## the aqueous cleavage of the Ta-O bond of TaO(OH)2-OTaO(OH)2 (a cluster model of Ta2O5) by acid hydrolysis with H3O⁺, no further explicit waters, etchant at 1 mol/L, hydrolysis
r2SCAN-D4/SMD//B3LYP-D4 results
remark: this method missed its lab check; the metal has fewer neighbors than in many solids, so may react far more easily than its film; the metal may hold too few waters; with so few waters the separated reactants lie too high, so the etchant seems too reactive; ωB97M-V's barriers on metals are below measured ones; forms with a further bridge, which can be much lower, were left out
Δ‡G at 25 °C (greatest increase from the reactants or any preceding local minimum): 56.8 kJ mol⁻¹
log10 k (Eyring, per bond, k in s⁻¹, 25 °C, 1 M etchant): 2.8

## aqueous cleavage of the Si-Ge bond of Si(OSiH3)(GeH3)2-GeH3 (a cluster model of SiGe under its native oxide) by HF, microsolvated by 3 extra waters, 1 mol/L etchant, associative route, not the most favorable path found
r2SCAN-D4/SMD//B3LYP-D4 results
remark: this method missed its lab check; ωB97M-V's barriers for Ge and SiGe are far above those from measured etch rates
Δ‡G at 25 °C (greatest increase from the reactants or any preceding local minimum): 83.3 kJ mol⁻¹

## OH⁻ attack in water that cleaves the Ge–O bond of Ge(OH)₃-OSi(OH)₃ (a molecular model of SiGe oxide), 3 added explicit waters, c(etchant) = 1 mol/L, along the associative path
PBE0-D3(BJ)/SMD//B3LYP-D4 results
remark: this method missed its lab check
Δ‡G at 25 °C (greatest increase from the reactants or any preceding local minimum): 26.6 kJ mol⁻¹
log10 k (Eyring, per bond, k in s⁻¹, 25 °C, 1 M etchant): 8.1

## breaking of the Ge-O bond in a cluster model of GeO₂, Ge(OH)₃-OGe(OH)₃, on reaction with H₂SO₄ in the aqueous phase, associative mechanism, 3 additional explicit waters, preformed etchant complex at 1 mol/L
LC-ωPBE-D3(BJ)/SMD//B3LYP-D4 results
remark: this method missed its lab check
Δ‡G at 25 °C (greatest increase from the reactants or any preceding local minimum): 39.5 kJ mol⁻¹
log10 of the per-bond transition state theory rate in s⁻¹ at 25 °C with 1 M preformed etchant complex: 5.9

## HF₂⁻ attack on an Y(OH)₂(H₂O)-OY(OH)₂(H₂O) cluster representing Y₂O₃ with Y–O bond rupture in aqueous medium, with 3 more explicit water molecules and 1 mol dm⁻³ etchant, entering group attaches to the metal first, not the most favourable route found
ωB97M-V/SMD//B3LYP-D4 results
remark: this method missed its lab check; the metal has fewer neighbors than in many solids, so may react far more easily than its film; the metal may hold too few waters; ωB97M-V's barriers on metals are below measured ones; forms with a further bridge, which can be much lower, were left out
Δ‡G at 25 °C (greatest increase from the reactants or any preceding local minimum): 50.1 kJ mol⁻¹

## aqueous-phase oxidation of Ge(GeH₃)(SiH₃)(OH)-SiH₃ (a model cluster for SiGe) with H₂O₂ at the Ge-Si bond, 3 additional explicit waters, etchant concentration 1 mol L⁻¹, via a stepwise oxidation mechanism, not the lowest route located
LC-ωPBE-D3(BJ)/SMD//B3LYP-D4 results
remark: this method missed its lab check; rough, as a constrained structure stands in for a saddle; ωB97M-V's barriers for Ge and SiGe are far above those from measured etch rates
Δ‡G at 25 °C (greatest increase from the reactants or any preceding local minimum): 115.6 kJ mol⁻¹

## aqueous cleavage of the Si-O bond of Si(OH)-O at a bridgehead of the cage Si(OSiH2O)3SiH (a cluster model of SiO2) by HF with H3O⁺, associative mechanism, 3 additional explicit waters, preformed etchant complex at 1 mol/L
LC-ωPBE-D3(BJ)/SMD//B3LYP-D4 results
remark: this method missed its lab check
Δ‡G at 25 °C (greatest increase from the reactants or any preceding local minimum): 73.8 kJ mol⁻¹
log10 of the per-bond transition state theory rate in s⁻¹ at 25 °C with 1 M preformed etchant complex: -0.1

## aqueous oxidation of the Ge-Ge bond of GeH(GeH3)(SiH3)-GeH3 (a cluster model of SiGe) by peracetic acid, 3 extra explicit waters, c(etchant) = 1 mol/L, oxidation in one step
r2SCAN-D4/SMD//B3LYP-D4 results
remark: this method missed its lab check; B3LYP-D4 and ωB97M-V disagree, so the saddle may be misplaced; ωB97M-V's barriers for Ge and SiGe are far above those from measured etch rates
Δ‡G at 25 °C (greatest increase from the reactants or any preceding local minimum): 95.6 kJ mol⁻¹
log10 k (Eyring, per bond, k in s⁻¹, 25 °C, 1 M etchant): -4.0